Calculated properties

DFT-PBEsol run on Hf2ZrTiO8 (Pm) finished: shortest bond length from Ti to its first coordination sphere = 1.944 Å, first-shell Ti bond distance (max.) = 2.291 Å
DFT-r2SCAN run on TiNb2TaC4 (P2/m) finished: shortest bond length from Ti to its first coordination sphere = 2.199 Å, first-shell Ti bond distance (max.) = 2.201 Å